DFT results

bromine-modified Y₂O₃(111) (bixbyite, bare starting surface, 1.5 substitutions/nm², each replacing one O with 2 Br), 1.94 nm² surface cell; r²SCAN+rVV10; number of broken back bonds in the cell 0